Calculations on Ta substituting for V (10-fold site) in VNi (Pnma) (1 in 16) with HSE06 yield an electronic density of states near the Fermi level (within about 0.4 eV) of 0.572 states/eV per atom.
Calculations on Cr3Si-type Nb3Pt with HSE12s yield an electronic density of states near the Fermi level (within about 0.4 eV) of 0.891 states/eV per atom.
With AM05, we obtain for Mg3Zr2Ga3 (Pmmm) an electronic density of states near the Fermi level (within about 0.4 eV) of 0.360 states/eV per atom.
Calculations on Ta3NbTi2C6 (P3m1) with r2SCAN+SOC yield an electronic density of states near the Fermi level (within about 0.4 eV) of 0.316 states/eV per atom.
Calculations on Ca2ZnNSb (P4/mmm) with TM yield an electronic density of states near the Fermi level (within about 0.4 eV) of 0.114 states/eV per atom.
With PBEsol, we obtain for a neutral yttrium vacancy in YZr2Zn (P4mm) (32-atom simulation cell) an electronic density of states near the Fermi level (within about 0.4 eV) of 1.030 states/eV per atom.
With PBEsol, we obtain for Ni4CuRhAl8 (Cmmm) an electronic density of states near the Fermi level (within about 0.4 eV) of 0.706 states/eV per atom, a shear modulus (VRH average) of 52.10 GPa, a Young's modulus E in the Hill approximation of 136.1 GPa, a maximum zone-centre phonon frequency ω_max of the modelled cell of 362.2 cm^-1, a Ni2CuAl4–Ni2RhAl4 mixing energy (I4/mmm endmembers as reference) of 16.38 meV per atom and a Voigt-Reuss-Hill Poisson ratio ν_VRH of 0.306.
Calculations on ScRhGaAl4 (P4/mmm) with r2SCAN+SOC yield an electronic density of states near the Fermi level (within about 0.4 eV) of 0.265 states/eV per atom.
Calculations on BaMgPdZn (R3m) with r²SCAN yield an electronic density of states near the Fermi level (within about 0.4 eV) of 0.535 states/eV per atom.
Calculations on arsenic replacing selenium (site 3 of 4) in Hf3TiSe8 (P2/m) (x_As = 4.17%) with r2SCAN+D3(BJ) yield an electronic density of states near the Fermi level (within about 0.4 eV) of 0.173 states/eV per atom.
With PBEsol, we obtain for iridium replacing tantalum in anti-CdI2-type ditantalum carbide (x_Ir = 8.33%) an electronic density of states near the Fermi level (within about 0.4 eV) of 0.337 states/eV per atom.
Calculations on hafnium replacing titanium (site 2 of 4) in Ti4ZnGa11 (P4mm) (x_Hf = 25%) with r²SCAN yield an electronic density of states near the Fermi level (within about 0.4 eV) of 0.271 states/eV per atom.
Calculations on a neutral tungsten vacancy (next to 6 Nb and 2 W) in Nb3W5 (Im-3m) (32-atom simulation cell) with PBEsol yield an electronic density of states near the Fermi level (within about 0.4 eV) of 0.637 states/eV per atom.
With PBEsol, we obtain for a neutral phosphorus vacancy (6-fold site) in CaRu6P4 (P-6m2) (33-atom simulation cell) an electronic density of states near the Fermi level (within about 0.4 eV) of 0.731 states/eV per atom.
Calculations on Sr4PdAu7Sn2Ge6 (I-42m) with HSE06 yield an electronic density of states near the Fermi level (within about 0.4 eV) of 0.364 states/eV per atom.
Calculations on manganese replacing ruthenium (6-fold site) in Sc4Ru7Ge6 (Im-3m) (substituted fraction x = 1/14) with HSE06 yield an electronic density of states near the Fermi level (within about 0.4 eV) of 0.481 states/eV per atom, a near-E_F spin polarization of 7.72 % and a maximum spin magnetic moment on a single atom of 3.626 μB.
With PBEsol, we obtain for Al substituting for In in ZrNi4In (F-43m) (1 in 4) an electronic density of states near the Fermi level (within about 0.4 eV) of 0.824 states/eV per atom.
Calculations on ZrTa2Al4 (I4/mmm) with HSE06 yield an electronic density of states near the Fermi level (within about 0.4 eV) of 0.297 states/eV per atom.
With EV93, we obtain for neutral aluminum on the platinum site in Pt2CuAl6 (Immm) (36-atom simulation cell) an electronic density of states near the Fermi level (within about 0.4 eV) of 0.360 states/eV per atom.
Calculations on MnNi6Zn (P4/mmm) with SOGGA yield an electronic density of states near the Fermi level (within about 0.4 eV) of 1.197 states/eV per atom, a near-E_F spin polarization of -4.39 % and a maximum spin magnetic moment on a single atom of 2.959 μB.
Calculations on scandium replacing tantalum (site 1 of 3) in Ti5Ta5W2 (C2/m) (substituted fraction x = 1/15) with r²SCAN yield an electronic density of states near the Fermi level (within about 0.4 eV) of 1.276 states/eV per atom.
With BEEF-vdW, we obtain for Hf3PdNiCuAl3 (P-6) an electronic density of states near the Fermi level (within about 0.4 eV) of 0.586 states/eV per atom.
Calculations on O substituting for N in Hf3GeCN (P-3m1) (25% O) with LDA yield an electronic density of states near the Fermi level (within about 0.4 eV) of 0.333 states/eV per atom.
With LDA, we obtain for CeNiAl3Si (Cm) (remark: doubtful: the average over energy may be far from the value at the Fermi level itself, and can even change the other way) an electronic density of states near the Fermi level (within about 0.4 eV) of 1.380 states/eV per atom.
With HISS, we obtain for Ag5Cu6Al (Cm) (remark: doubtful) an electronic density of states near the Fermi level (within about 0.4 eV) of 0.199 states/eV per atom.
Calculations on IrCuAl2 (Cmme) with r2SCAN+rVV10 yield an electronic density of states near the Fermi level (within about 0.4 eV) of 0.081 states/eV per atom.
Calculations on cobalt replacing iron in TiFeO4 (I-4m2) (substituted fraction x = 1/5) with HSE06 yield an electronic density of states near the Fermi level (within about 0.4 eV) of 0.060 states/eV per atom, a near-E_F spin polarization of 99.93 %, a total spin moment per cell of 15 μB and a maximum spin magnetic moment on a single atom of 3.409 μB.
Calculations on Cu2NiAu3Ag3In6 (R3) with r²SCAN (remark: doubtful) yield an electronic density of states near the Fermi level (within about 0.4 eV) of 0.317 states/eV per atom.
With r²SCAN, we obtain for aluminum replacing germanium in Cu2FeGeSe4 (Fmm2) (substituted fraction x = 1/4) an electronic density of states near the Fermi level (within about 0.4 eV) of 0.409 states/eV per atom, a total spin moment per cell of 0.071 μB and a maximum spin magnetic moment on a single atom of 3.432 μB.
With optPBE-vdW, we obtain for lead replacing gallium (site 1 of 3) in Y2RhNi3Ga4 (C222) (substituted fraction x = 1/12) an electronic density of states near the Fermi level (within about 0.4 eV) of 0.609 states/eV per atom.
With r2SCAN+SOC, we obtain for neutral silicon on the gallium site in V5Ga2Si (Fmmm) (32-atom simulation cell) an electronic density of states near the Fermi level (within about 0.4 eV) of 0.536 states/eV per atom.
Calculations on a neutral aluminum vacancy (next to 10 Al and 2 Cu) in CuAl7 (Fm-3m) (64-atom simulation cell) with HSE06 yield an electronic density of states near the Fermi level (within about 0.4 eV) of 0.330 states/eV per atom.